Relaxed structures from a DFT study of interstitial Li at the In core of the perfect 60° dislocation in InP (F-43m)

They can include metastable forms and reference structures, such as a clean host or a free molecule. Learned potentials proposed many of the starting structures, and made any amorphous part.

The defect in the dipole's cell (In288LiP288, charge +1), relaxed in r2SCAN:
577
Lattice="19.6787 -20.5315 -0.9592 23.5939 20.5315 0.4259 0 0 16.707" pbc="T T T"
P 23.911 -3.854 -0.062
In 19.046 -2.974 -0.067
In 26.287 -2.954 -0.061
Li 28.977 -4.607 0.04
P 16.709 -3.882 0.04
P 21.708 -7.26 0.124
P 29.082 -7.175 0.133
In 24.108 -6.413 0.093
P 31.514 -3.587 0.091
P 21.517 -17.534 0.213
In 23.975 -16.661 0.205
P 24.137 -14.091 0.225
In 26.583 -13.267 0.229
P 26.635 -10.671 0.192
In 21.774 -9.822 0.201
In 29.072 -9.84 0.216
In 16.905 -6.419 0.208
In 31.579 -6.28 0.196
P 11.419 -0.63 0.237
In 16.811 -16.679 0.273
P 16.95 -14.126 0.34
In 19.345 -13.243 0.265
P 19.377 -10.686 0.263
In 14.624 -9.846 0.4
P 14.551 -7.317 0.411
In 34.24 -2.888 0.416
P 12.245 -10.709 0.538
In 12.061 -3.083 0.457
In 9.826 -6.613 0.644
P 42.138 -0.466 0.587
In 37.479 0.441 0.62
P 34.995 -0.409 0.7
P 7.411 -7.329 0.769
P 9.802 -4.126 0.804
P 38.003 2.96 0.772
In 5.355 -2.933 0.934
In 33.454 4.074 0.944
In 35.861 7.308 0.892
P 33.444 6.577 1.005
P 6.036 -0.447 1.143
In 1.319 0.466 1.108
P 31.093 3.194 1.069
In 31.018 10.689 1.109
In 8.567 0.383 1.165
P 9.212 2.898 1.194
In 28.662 7.358 1.178
P 28.62 9.88 1.21
In 11.793 3.599 1.276
P 11.774 6.251 1.254
P 26.313 6.426 1.305
In 14.19 7.2 1.319
P 14.212 9.821 1.256
P 21.487 9.812 1.342
In 16.65 10.666 1.325
In 23.885 10.693 1.308
P 23.951 13.249 1.348
P 16.73 13.253 1.328
In 26.346 14.152 1.3
P 16.856 2.954 1.441
In 26.447 3.884 1.359
P 19.116 6.388 1.381
In 21.519 7.251 1.37
In 19.179 14.091 1.369
P 19.402 16.654 1.438
P 26.542 16.7 1.397
In 21.863 17.546 1.441
P 14.921 -0.558 1.464
P 24.108 2.964 1.469
In 19.261 3.824 1.471
In 17.259 0.403 1.63
P 22.159 -0.462 1.722
P 29.326 -0.4 1.729
In 24.515 0.436 1.717
P 20.276 -3.852 2.042
In 22.649 -2.984 2.006
In 31.431 0.881 2.033
P 27.689 -3.803 2.073
In 15.499 -3.006 2.11
P 25.357 -7.254 2.195
In 20.483 -6.403 2.207
In 30.158 -2.827 2.198
In 20.357 -16.661 2.307
P 20.522 -14.103 2.347
In 22.939 -13.238 2.314
P 22.986 -10.671 2.291
P 30.279 -10.723 2.32
In 25.405 -9.834 2.28
P 18.108 -7.277 2.297
P 32.744 -7.174 2.322
In 27.769 -6.42 2.262
P 17.937 -17.57 2.352
In 15.808 -13.233 2.439
In 18.188 -9.824 2.356
P 15.807 -10.696 2.477
In 13.361 -6.478 2.513
In 35.22 -6.395 2.458
P 13.22 -3.958 2.523
P 35.394 -3.815 2.516
In 11.051 -9.905 2.643
In 37.92 -2.991 2.571
P 11.015 -7.399 2.715
P 38.564 -0.484 2.701
In 41.02 0.434 2.681
In 34.053 0.69 2.834
In 6.286 -6.439 2.876
In 8.773 -3.174 2.921
In 36.955 3.926 2.875
P 6.372 -3.906 3.003
P 34.561 3.169 3.01
P 37.014 6.451 2.966
In 32.262 7.381 3.109
P 2.444 -0.428 3.193
In 4.914 0.462 3.227
In 29.919 4.058 3.172
P 32.22 9.891 3.181
P 9.522 -0.732 3.285
P 5.478 2.993 3.251
In 7.989 3.792 3.278
P 8.104 6.38 3.282
P 29.871 6.563 3.253
In 10.568 7.176 3.329
In 13.013 10.726 3.333
In 27.446 10.729 3.311
In 13.556 0.254 3.427
P 13.137 2.838 3.386
P 15.453 6.367 3.424
In 25.114 7.284 3.397
P 17.864 9.808 3.419
P 25.069 9.832 3.39
In 20.285 10.664 3.432
P 27.481 13.265 3.375
In 22.783 14.112 3.444
P 27.647 3.02 3.454
In 15.552 3.778 3.498
In 22.893 3.844 3.546
P 22.736 6.397 3.461
In 17.875 7.23 3.46
P 20.365 13.23 3.454
P 23.008 16.669 3.522
In 25.431 17.589 3.496
P 20.516 2.967 3.578
P 18.541 -0.459 3.761
P 25.765 -0.467 3.833
In 20.909 0.426 3.776
In 28.077 0.516 3.78
P 23.93 -3.852 4.112
In 19.046 -2.975 4.111
In 26.326 -2.977 4.149
P 16.709 -3.882 4.217
P 21.706 -7.259 4.302
P 29.098 -7.2 4.33
In 24.106 -6.413 4.278
P 31.591 -3.564 4.295
P 21.516 -17.534 4.389
In 23.974 -16.661 4.382
P 24.137 -14.092 4.402
In 26.582 -13.266 4.407
In 19.345 -13.242 4.442
P 19.377 -10.686 4.44
P 26.642 -10.675 4.371
In 21.774 -9.821 4.38
In 29.076 -9.82 4.4
In 16.905 -6.42 4.385
In 31.522 -6.225 4.376
P 11.419 -0.63 4.413
In 16.812 -16.678 4.45
P 16.95 -14.125 4.517
In 14.624 -9.846 4.577
P 14.551 -7.318 4.588
In 12.061 -3.083 4.634
In 34.226 -2.878 4.599
P 12.245 -10.71 4.715
In 9.826 -6.613 4.821
P 42.138 -0.466 4.763
In 37.48 0.443 4.798
P 7.411 -7.328 4.946
P 35.003 -0.405 4.88
P 38.004 2.961 4.95
P 9.802 -4.126 4.981
In 5.355 -2.933 5.11
In 33.452 4.071 5.121
In 35.861 7.307 5.069
P 31.094 3.185 5.245
P 33.443 6.575 5.181
P 6.036 -0.447 5.32
In 8.567 0.383 5.342
In 1.319 0.466 5.285
In 31.018 10.689 5.286
P 9.212 2.898 5.371
P 11.774 6.252 5.43
In 28.661 7.359 5.355
P 14.212 9.82 5.436
P 28.62 9.88 5.386
In 11.793 3.6 5.452
In 26.446 3.886 5.536
P 26.313 6.427 5.482
In 14.189 7.201 5.497
In 21.519 7.251 5.547
P 21.487 9.812 5.519
In 16.649 10.667 5.502
In 23.885 10.693 5.485
P 23.951 13.249 5.524
P 16.731 13.252 5.509
In 19.179 14.091 5.547
In 26.346 14.152 5.477
P 14.921 -0.558 5.64
P 16.856 2.954 5.618
P 24.109 2.96 5.644
In 19.261 3.823 5.647
P 19.116 6.388 5.558
P 19.403 16.654 5.616
P 26.542 16.701 5.573
In 21.864 17.546 5.618
In 17.26 0.403 5.807
P 22.161 -0.464 5.897
P 29.324 -0.414 5.896
In 24.521 0.43 5.889
P 20.281 -3.852 6.218
P 27.682 -3.805 6.247
In 22.658 -2.988 6.179
In 31.426 0.867 6.211
In 15.499 -3.006 6.287
In 30.119 -2.883 6.31
P 25.372 -7.248 6.369
In 20.482 -6.402 6.385
In 27.79 -6.386 6.393
P 17.937 -17.569 6.529
In 20.358 -16.661 6.484
P 20.523 -14.102 6.524
In 22.94 -13.236 6.491
P 22.99 -10.669 6.468
P 30.281 -10.73 6.496
In 18.188 -9.823 6.532
In 25.409 -9.825 6.452
P 18.107 -7.277 6.474
P 32.733 -7.163 6.482
In 15.807 -13.233 6.616
In 35.207 -6.391 6.632
P 15.807 -10.696 6.653
In 13.361 -6.478 6.69
P 13.221 -3.959 6.7
P 35.398 -3.812 6.689
In 37.918 -2.991 6.749
In 11.051 -9.906 6.819
P 11.015 -7.399 6.891
P 38.567 -0.485 6.878
In 41.021 0.434 6.858
In 34.052 0.689 7.012
In 6.286 -6.439 7.052
In 8.773 -3.174 7.097
In 36.954 3.925 7.052
P 37.014 6.45 7.143
P 6.371 -3.906 7.18
P 34.56 3.169 7.188
In 29.919 4.055 7.345
In 32.262 7.38 7.286
P 2.444 -0.428 7.37
In 4.914 0.462 7.404
P 5.478 2.992 7.428
P 29.871 6.56 7.428
P 32.22 9.89 7.358
P 9.521 -0.732 7.461
In 7.989 3.792 7.455
P 8.105 6.379 7.459
In 10.569 7.177 7.508
In 13.006 10.739 7.507
In 27.446 10.729 7.488
In 13.556 0.254 7.603
P 13.137 2.838 7.563
P 27.648 3.016 7.628
P 15.452 6.367 7.601
P 22.737 6.395 7.637
In 17.875 7.231 7.637
In 25.113 7.285 7.574
P 17.864 9.808 7.596
P 25.069 9.832 7.567
In 20.284 10.664 7.609
P 20.365 13.23 7.632
P 27.481 13.265 7.552
In 22.783 14.112 7.621
In 15.552 3.778 7.675
In 22.894 3.842 7.72
P 23.009 16.668 7.698
In 25.431 17.589 7.673
P 20.516 2.966 7.754
P 18.542 -0.459 7.937
In 20.911 0.425 7.949
In 28.074 0.508 7.941
P 25.761 -0.469 8.01
P 23.932 -3.849 8.291
In 19.049 -2.975 8.286
In 26.337 -2.985 8.297
In 24.11 -6.411 8.443
P 16.711 -3.882 8.393
P 31.58 -3.568 8.444
P 26.643 -10.674 8.545
P 21.709 -7.259 8.477
P 29.094 -7.193 8.487
In 31.519 -6.225 8.545
P 21.517 -17.534 8.566
In 16.811 -16.679 8.626
In 23.975 -16.661 8.558
P 24.138 -14.092 8.578
In 26.583 -13.264 8.582
In 19.345 -13.242 8.618
P 19.378 -10.686 8.616
In 21.775 -9.82 8.554
In 29.076 -9.812 8.568
In 16.904 -6.419 8.561
P 11.419 -0.63 8.59
P 16.95 -14.126 8.693
In 14.623 -9.846 8.754
P 14.55 -7.318 8.765
In 12.061 -3.083 8.81
In 34.213 -2.885 8.765
P 12.245 -10.71 8.891
P 42.14 -0.466 8.94
In 9.826 -6.613 8.998
In 37.479 0.441 8.973
P 7.411 -7.329 9.123
P 35.005 -0.412 9.054
P 38.004 2.959 9.126
P 9.802 -4.126 9.157
In 35.86 7.308 9.246
In 5.355 -2.934 9.287
In 33.451 4.073 9.298
P 31.093 3.186 9.421
P 33.443 6.576 9.358
P 6.035 -0.448 9.497
In 8.566 0.383 9.518
In 1.319 0.466 9.462
P 9.213 2.897 9.547
In 28.662 7.358 9.53
In 31.018 10.688 9.463
In 11.794 3.599 9.629
P 11.775 6.249 9.607
P 14.21 9.824 9.609
P 28.62 9.879 9.563
In 26.446 3.886 9.708
P 19.116 6.388 9.734
P 26.313 6.427 9.658
In 14.188 7.204 9.672
In 21.519 7.25 9.722
P 21.487 9.811 9.696
In 16.647 10.669 9.678
In 23.885 10.693 9.662
P 23.952 13.249 9.702
P 16.728 13.254 9.681
In 19.176 14.091 9.722
In 26.346 14.152 9.653
P 14.921 -0.557 9.817
P 16.856 2.954 9.794
P 24.108 2.961 9.821
In 19.261 3.823 9.823
P 19.405 16.653 9.791
P 26.542 16.701 9.751
In 21.865 17.546 9.794
In 17.259 0.403 9.982
P 22.16 -0.463 10.074
P 29.324 -0.415 10.063
In 24.519 0.431 10.06
P 20.28 -3.851 10.395
P 27.683 -3.807 10.422
In 22.657 -2.988 10.351
In 31.428 0.864 10.373
P 25.371 -7.249 10.541
In 27.789 -6.388 10.547
In 15.499 -3.006 10.462
In 30.12 -2.885 10.456
P 22.989 -10.669 10.643
In 25.409 -9.826 10.623
P 18.106 -7.277 10.649
In 20.481 -6.403 10.557
P 17.937 -17.57 10.705
In 20.358 -16.661 10.66
P 20.523 -14.102 10.701
In 22.939 -13.237 10.666
P 30.281 -10.732 10.665
In 18.188 -9.824 10.708
P 32.732 -7.164 10.655
In 15.807 -13.233 10.792
P 15.807 -10.696 10.83
In 35.207 -6.391 10.806
In 13.361 -6.478 10.867
P 13.22 -3.958 10.877
P 35.398 -3.812 10.857
In 37.918 -2.991 10.922
In 11.051 -9.905 10.996
In 41.021 0.433 11.034
P 11.015 -7.399 11.068
P 38.568 -0.486 11.053
In 6.286 -6.44 11.229
In 34.052 0.688 11.18
In 36.953 3.925 11.227
In 8.773 -3.174 11.274
P 37.014 6.45 11.319
P 6.372 -3.906 11.357
P 34.559 3.167 11.364
P 2.444 -0.429 11.547
In 29.919 4.055 11.52
In 32.262 7.381 11.462
P 32.22 9.89 11.535
P 9.521 -0.731 11.638
In 4.914 0.462 11.581
P 5.478 2.992 11.604
In 7.989 3.791 11.631
P 8.105 6.378 11.634
P 29.871 6.561 11.605
P 13.137 2.839 11.741
In 10.57 7.175 11.681
P 25.069 9.831 11.744
In 13.007 10.739 11.681
In 27.446 10.729 11.664
P 27.481 13.265 11.729
In 13.556 0.255 11.78
P 27.647 3.019 11.803
P 15.452 6.367 11.776
P 22.737 6.397 11.814
In 17.875 7.231 11.813
In 25.115 7.283 11.751
P 17.863 9.808 11.771
In 20.284 10.664 11.785
P 20.365 13.23 11.807
In 22.782 14.112 11.797
P 20.516 2.968 11.931
In 15.552 3.779 11.851
In 22.893 3.844 11.895
P 23.008 16.669 11.876
In 25.43 17.589 11.851
P 18.54 -0.458 12.114
In 20.909 0.426 12.125
In 28.073 0.513 12.101
P 25.761 -0.465 12.189
In 26.324 -2.983 12.447
P 23.927 -3.853 12.472
In 19.046 -2.974 12.461
P 29.101 -7.206 12.641
In 24.101 -6.415 12.607
P 16.709 -3.882 12.57
P 31.593 -3.567 12.594
P 21.516 -17.534 12.743
In 23.974 -16.662 12.735
P 26.641 -10.677 12.718
In 21.773 -9.822 12.728
In 29.077 -9.826 12.736
P 21.703 -7.261 12.652
In 16.905 -6.419 12.738
In 31.523 -6.225 12.716
In 16.811 -16.679 12.802
P 24.137 -14.093 12.754
In 26.582 -13.267 12.757
In 19.345 -13.243 12.794
P 19.376 -10.687 12.792
P 11.419 -0.63 12.767
P 16.95 -14.126 12.87
In 14.624 -9.846 12.93
P 14.551 -7.318 12.942
In 34.224 -2.88 12.933
In 12.061 -3.083 12.987
P 12.245 -10.709 13.068
P 42.138 -0.466 13.118
In 37.481 0.442 13.147
In 9.826 -6.613 13.175
P 35.005 -0.408 13.227
P 7.411 -7.329 13.299
P 9.802 -4.126 13.334
P 38.004 2.96 13.302
In 35.861 7.308 13.423
In 5.355 -2.934 13.464
In 33.453 4.073 13.474
P 33.444 6.577 13.535
In 1.318 0.465 13.639
P 31.093 3.194 13.599
In 31.018 10.689 13.639
P 6.036 -0.448 13.674
In 8.567 0.383 13.695
P 9.212 2.898 13.724
In 28.662 7.358 13.707
P 28.62 9.879 13.739
In 11.793 3.601 13.807
P 11.774 6.252 13.785
P 26.314 6.425 13.835
In 14.189 7.201 13.848
P 14.212 9.82 13.782
In 23.885 10.693 13.839
In 26.346 14.152 13.83
In 26.448 3.883 13.888
P 19.116 6.389 13.911
In 21.519 7.251 13.899
P 21.487 9.812 13.872
In 16.649 10.667 13.854
P 23.951 13.249 13.878
P 16.73 13.253 13.854
In 19.178 14.091 13.898
P 26.542 16.7 13.927
P 14.921 -0.558 13.994
P 16.856 2.954 13.971
P 24.108 2.966 13.997
In 19.261 3.824 14
P 19.4 16.654 13.968
In 21.862 17.546 13.972
P 29.318 -0.392 14.237
In 17.259 0.403 14.159
In 24.515 0.438 14.234
P 22.158 -0.461 14.251
In 22.647 -2.984 14.526
In 31.433 0.875 14.549
P 20.274 -3.852 14.571
P 27.69 -3.823 14.613
In 15.499 -3.006 14.64
In 30.144 -2.834 14.572
P 25.345 -7.262 14.714
In 20.482 -6.403 14.736
In 27.756 -6.445 14.668
In 20.357 -16.662 14.837
In 22.937 -13.241 14.843
P 22.983 -10.673 14.82
P 30.279 -10.723 14.844
In 25.403 -9.84 14.796
P 18.107 -7.277 14.827
P 32.744 -7.174 14.818
P 17.936 -17.57 14.882
P 20.521 -14.104 14.877
In 18.188 -9.824 14.885
In 15.807 -13.233 14.969
P 15.807 -10.696 15.007
In 13.361 -6.478 15.044
In 35.218 -6.395 14.981
P 35.388 -3.814 15.033
P 13.22 -3.958 15.054
In 37.916 -2.99 15.102
In 11.051 -9.905 15.173
P 11.015 -7.399 15.245
P 38.563 -0.485 15.231
In 41.02 0.433 15.212
In 6.286 -6.44 15.406
In 34.055 0.688 15.355
In 36.954 3.925 15.404
P 6.372 -3.906 15.533
In 8.773 -3.174 15.451
P 34.56 3.167 15.541
P 37.014 6.45 15.496
In 32.262 7.381 15.639
P 2.444 -0.428 15.724
In 29.918 4.059 15.7
P 32.22 9.891 15.712
P 9.522 -0.732 15.815
In 4.914 0.462 15.757
P 5.478 2.993 15.781
In 7.989 3.792 15.808
P 8.104 6.381 15.812
P 29.87 6.563 15.782
In 27.446 10.729 15.841
P 13.137 2.839 15.917
In 10.569 7.177 15.861
In 25.114 7.283 15.927
P 17.864 9.808 15.948
P 25.069 9.831 15.92
In 13.013 10.727 15.857
P 27.481 13.265 15.906
In 13.556 0.255 15.957
P 27.649 3.015 15.983
In 15.552 3.778 16.028
P 15.453 6.367 15.953
P 22.737 6.397 15.991
In 17.875 7.231 15.99
In 20.285 10.664 15.962
P 20.365 13.23 15.984
In 22.782 14.112 15.974
In 25.43 17.589 16.027
P 20.515 2.968 16.108
In 22.892 3.844 16.075
P 23.008 16.668 16.052
P 18.54 -0.458 16.291
In 20.908 0.427 16.304
In 28.08 0.509 16.3
P 25.758 -0.447 16.365
